First-principles data

LAK run on O interstitial in an electrode/dielectric/electrode stack of amorphous Ta₂O₅ between TiN(001), at interface 1, 1.9 Å away from the last atomic plane of the electrode, 8.6×10¹³ cm⁻² (remark: one site in one model; the defect moves or rebonds away from this site; not checked against measurements) finished: E^f at EF of the metal electrode, vs. O₂ molecules = -3.43 eV
r²SCAN with half a core hole run on amorphous indium gallium zinc oxide with an atomic ratio of In:Ga:Zn = 3:1:1, O atom (neighbours Ga at 1.88 Å (which has 4 O), In at 2.17 Å (6 O), In at 2.24 Å (6 O), In at 2.38 Å (5 O)), quenched structure 1, no defects, broadening of 1 eV, energy axis shifted so the ZnO peak matches experiment (remark: not checked against measurements; a learned potential made the glass) finished: X-ray absorption cross-section σ at O K-edge peak 1 of 2 = 1.37 Mb, σ_abs at O K-edge peak 2 of 2 = 0.80 Mb
LAK on r²SCAN geometries run on amorphous Ga-Zn oxide (Ga:Zn = 2:1), Ga atom (neighbours O at 1.80, 1.80 and 1.92 Å; nearest metal Ga at 2.80 Å; 1.65 Å from the defect) with the most spin in its sphere at an O vacancy holding one H (charge 0; as H on metal; the missing O was bonded to 2 Ga and 1 Zn; nearest metals Ga at 1.6 Å, Ga at 1.8 Å, Zn at 2.1 Å, Ga at 3.2 Å and Ga at 3.3 Å) (remark: not checked against measurements; a learned potential made the glass; the isotropic part lacks core polarization; this form is never the stable one in HSE06) finished: isotropic hyperfine parameter for ⁶⁹Ga = 1044 MHz, principal hyperfine parameter Aii(⁶⁹Ga), smallest by absolute value = 974 MHz, ⁶⁹Ga hyperfine coupling Ayy (intermediate-magnitude principal value) = 976 MHz, gallium-69 principal hyperfine parameter A of largest magnitude = 1181 MHz
PBE0-D3(BJ)//ωB97X-D3(BJ) run on post-reaction complex of the ligand exchange GaF₃ + Si₂H₆ → GaHF₂ + SiH₃SiH₂F in the gas phase, in the singlet electronic state (remark: not checked against measurements) finished: enthalpy relative to the separated reactants at 298 K = -111.5 kJ mol⁻¹
TASK run on oxygen vacancy near the Al₂O₃/GaN(0001) interface, 2.7 Å inside the a-Al₂O₃ layer, measured from interface 1 with the Ga-face (0001) of GaN, site bonded to 3 Al atoms (remark: one site in one model; shallow levels aren't counted; includes a wider rearrangement of the stack; a lower structure may be missing) finished: equilibrium defect charge state across the full band gap of GaN = 2 e
r²SCAN ΔSCF on r²SCAN+rVV10 geometries run on pristine tungsten (110) substrate, surface W atom (bonded to 10 W, and to S of the adsorbate; level with the adsorbate-free surface's top heavy atom; one of 2 alike) beside reacted HexSH (split into C6H13S (on W) and H (on W)), areal coverage of 0.88 per square nanometer (remark: its lab check passed, but had no case like this; other products may be lower) finished: tungsten 4f7/2 electron binding energy below the Fermi level after calibration against a single experimental peak = 31.16 eV, EB(W 4f7/2) − EB(substrate W 4f7/2) = -0.23 eV, W 4f7/2 initial-state shift vs. the substrate line = -0.08 eV, final-state term of ΔEB(W 4f7/2) relative to the substrate peak = -0.15 eV
r2SCAN run on Σ9 (552)/(1̄1̄2) [11̄0] asymmetric tilt boundary in an fcc rhodium bicrystal (remark: this method missed its lab check) finished: grain boundary energy = 1.307 J/m2, ΔV/A = 0.25 angstrom
PBEsol run on Cu1 Ti2 (I4/mmm, tetragonal) finished: lattice parameter along the a axis = 2.898 angstrom, lattice parameter c = 10.601 angstrom [measured: a = 2.943 Å (MoSi2 type)]
ωB97M-V//ωB97X-D3(BJ) run on gas-phase dissociation Zn(allyl)Cl → ZnCl + allyl (remark: not checked against measurements) finished: bond dissociation energy at 0 K = 2.49 eV
r²SCAN + Kubo-Greenwood on PBEsol geometries run on Ta2N (P-3m1), randomly placed Mo atoms on Ta sites, 3.0 per 100 lattice sites, or 5% of the Ta sites, atoms at rest, averaged over directions (remark: not checked against measurements; the extrapolation to zero broadening is over 20% unsure) finished: ρ0 = 15.2 micro-ohm cm, residual resistivity per unit defect concentration = 5.0 μΩ cm per % of sites
r2SCAN run on Cu (Fm-3m), in biaxial tension in (100), equal strains in the plane, free along its normal finished: average in-plane true stress at 0.8% biaxial strain = 1.02 GPa, average in-plane true stress at 2% biaxial strain = 2.19 GPa, average in-plane true stress at 4% biaxial strain = 3.31 GPa, average in-plane true stress at 5% biaxial strain = 3.48 GPa, average in-plane true stress at 6% biaxial strain = 3.40 GPa, average in-plane true stress at 8% biaxial strain = 2.58 GPa
r²SCAN+rVV10 run on Si(100)-(2×1) surface with every dimer terminated by one H per atom, loaded with 5.1 HF/nm², 1.18 nm² supercell (remark: a rebuilt layer, which a real surface needn't reach) finished: q_F from Bader charge analysis, averaged over added F with 1 Si in the first coordination shell = -0.87 e, mean F-Si bond length for added F bonded to 1 Si = 1.583 angstrom
r²SCAN-D4//ωB97X-D3(BJ) run on Zn(OSiH₃) + Cl⁻ channel of DEA to gaseous ZnCl(OSiH₃) (remark: not checked against measurements) finished: thermochemical threshold at 0 K = 0.85 eV
r²SCAN+rVV10 run on α-cristobalite SiO₂(101) with an F coverage of 4.9 nm⁻², etch step (*O)3SiF + CF3(g) → (*O)2SiF• + *OCF3 (CF3• breaking the Si-O back bond, from the O side), 1.63 nm² supercell finished: q_Bader(O, reacting atom) at the TS = -1.50 e, q_Bader(Si, reacting atom) at the TS = 3.38 e, q_Bader(C, reacting atom) at the TS = 1.85 e
HISS run on O-site vacancy in 1:5 In:Zn amorphous oxide (cation atomic ratio), model 6 (150 atoms/cell) (remark: a learned potential made the glass; not checked against measurements; corrected for the glass's own relaxation) finished: energy separation EC − ET for the +2/0 transition between the lowest-energy sites of the two charge states = 0.05 eV
optB88-vdW//rev-vdW-DF2 run on an adlayer of NH2 on Al/Sc-terminated Al3Sc(111), 1.16 nm² cell (remark: not checked against measurements; the surface itself rearranges; at best metastable in rev-vdW-DF2) finished: mean reaction energy per adsorbate for forming the adlayer from NH₃(g) and H₂(g), at 13.8 nm⁻² = -0.36 eV